Computed values

[HSE06] interstitial hydrogen near the Si(001)/SiO2 interface (model 2), interface 2, 7.0 Å deep in Si, 2 bonded Si neighbours when charged +1, 1 when charged -1 (remark: one site in one model): total spin magnetization in charge state 0 = 1 μB, length of the shortest bond formed by the H atom, with Si, charge state 0 = 1.616 Å, IAO atomic charge of H for the defect in charge state 0 = -0.10 e, peak single-atom spin from Hirshfeld population analysis, on Si, in the 0 charge state = 0.23 μB